Calculated properties

ωB97X-D3(BJ) run on gaseous Ta(vinyl)F4⁻, doublet, anion of: tetrafluoro(vinyl)tantalum finished: largest F-Ta-F angle = 156 degrees